First-principles data

The F_{O} defect in ordered Hf0.5Zr0.5O2 (#65) (occupying the 4g lattice site, which has 1 hafnium and 2 zirconium nearest neighbours at 2.10 Å on average) was studied in HSE06 (remark: a lower state may be missing; a further charge may be stable; this method missed its lab check), where its most positive thermodynamically stable charge state equals 1 e.